Calculations on a vacuum-separated ZrO$_2$ (001) slab containing 6 cation planes and constructed from the tetragonal structure (space group P42/nmc) (indexed on a 3.6 × 3.6 × 5.2 Å cell, with 1 × (3 O replaced by 2 N) on each face per 26 Å² cell) with r2SCAN on r2SCAN+rVV10 geometries (remark: not checked against measurements; it may have no barrier to the lower form; only metastable) yield a surface energy (mean of both faces, relative to the crystal and free NH3 and H2O at 0 K) of 5.32 J/m2, an energy relative to the bulk monoclinic (P21/c) phase and free NH3 and H2O at 0 K of 1510.9 meV per cation, an energy change from the bare film (per 3 O replaced by 2 N, taking up NH3 and giving off H2O, negative if favorable) of 6.353 eV and a magnitude of the difference between its faces' vacuum levels of 0.01 eV.
With r2SCAN+rVV10, we obtain for an unsupported ($\bar{1}$11) nanosheet comprising 5 cationic layers of m-Hf$_{0.5}$Zr$_{0.5}$O$_2$ (P21/c) (Hf and Zr in alternate planes, at +1.5% biaxial strain, bare) (remark: not checked against measurements) a surface energy (mean of both faces, relative to the equally strained crystal) of 1.48 J/m2, an energy relative to the bulk monoclinic (P21/c) phase without strain of 437.1 meV per cation, an energy of the equally strained crystal that it was cut from relative to the bulk monoclinic (P21/c) phase without strain of 19.5 meV per cation and a magnitude of the difference between its faces' vacuum levels of 0.01 eV.
Calculations on a free-standing (100) film of 6 cation layers cut from α-PbO2-type (Pbcn) SnO2 (indexed on a 4.7 × 5.7 × 5.2 Å cell, bare) with one-shot HSE06 on r2SCAN+rVV10 orbitals and geometries (remark: not checked against measurements) yield a surface energy (mean of both faces) of 1.80 J/m2, an energy relative to the bulk rutile (P42/mnm) phase of 620.3 meV per cation and an energy of the crystal that it was cut from relative to the bulk rutile (P42/mnm) phase of 59.5 meV per cation.
Calculations on a free-standing (0001) film of 10 cation layers cut from layered hexagonal (P63/mmc) GaN (indexed on a 3.3 × 3.3 × 4.7 Å cell, bare) with one-shot HSE06 on r2SCAN+rVV10 orbitals and geometries (remark: not checked against measurements) yield a surface energy (mean of both faces) of 0.32 J/m2, an energy relative to the bulk wurtzite (P63mc) phase of 532.6 meV per cation and an energy of the crystal that it was cut from relative to the bulk wurtzite (P63mc) phase of 494.8 meV per cation.
Calculations on a free-standing (110) film of 6 cation layers cut from tetragonal (P42/nmc) HfO2 (indexed on a 3.6 × 3.6 × 5.2 Å cell, with 2 HF taken up on each face per 26 Å² cell) with r2SCAN on r2SCAN+rVV10 geometries (remark: not checked against measurements; it may have no barrier to the lower form; only metastable) yield a surface energy (mean of both faces, relative to the crystal and free HF at 0 K) of -1.13 J/m2 and an energy relative to the bulk monoclinic (P21/c) phase and free HF at 0 K of -158.7 meV per cation.
Calculations on the (111) surface of ZrSi2 [Cmcm] (outer planes as cut: Zr/Zr/Si/Si2 at depths of 0.0/0.7/0.9/1.7 Å, axes: 3.7 × 14.8 × 3.7 Å) with r2SCAN+rVV10//rev-vdW-DF2 (remark: not checked against measurements) yield a surface energy (at mid-range chemical potentials) of 2.59 J/m2.
Calculations on the (9 $\bar{1}$ 1) face of Pb [Fm$\bar{3}$m] (unreconstructed, vicinal to (100)) with LDA on rescaled PBEsol geometries (remark: not checked against measurements) yield a surface energy of 0.51 J/m2.
Calculations on the AlPd (110) surface [P2$_1$3] (outer planes as cut: Pd/AlPd/Al/Al at depths of 0.0/0.7/1.4/1.8 Å) with RPBE//rev-vdW-DF2 (remark: not checked against measurements) yield a surface energy of 1.52 J/m2.